Simulation summary

Re substituting for Cu in SrCuO2 in Cmcm (1 in 8) was studied in BEEF-vdW, where its DOS within ~0.4 eV of EF equals 0.237 states/eV per atom, its spin polarization near EF equals 16.69 %, its net spin magnetization integrated over the cell equals 0.755 μ_B and its highest spin moment of any atom equals 0.773 μ_B.
Within PBEsol, Sr substituting for La in LaYbS3 in Cmcm (1 in 6) is found to have a DOS within ~0.4 eV of EF of 2.714 states/eV per atom.
MgTiZn6 in No. 123 was studied in r2SCAN-L, where its DOS within ~0.4 eV of EF equals 0.542 states/eV per atom.
PtSi2 in No. 58 was studied in r2SCAN+rVV10+SOC, where its DOS within ~0.4 eV of EF equals 0.299 states/eV per atom.
Sr4Au2N in No. 139 was studied in rev-vdW-DF2, where its DOS within ~0.4 eV of EF equals 0.493 states/eV per atom.
Within HSE06, Mg3ZrCu8 in No. 156 is found to have a DOS within ~0.4 eV of EF of 0.358 states/eV per atom.
Within r2SCAN+rVV10, a neutral Co-on-Al antisite (site 3 of 3) in Co4PtAl5 in No. 123 (40-atom cell) is found to have a DOS within ~0.4 eV of EF of 0.361 states/eV per atom, a spin polarization near EF of 9.48 %, a net spin magnetization integrated over the cell of 10.68 μ_B and a highest spin moment of any atom of 2.223 μ_B.
Within HSE06, neutral interstitial Hf in Hf3Si2 in No. 127 (30-atom cell) is found to have a DOS within ~0.4 eV of EF of 0.363 states/eV per atom.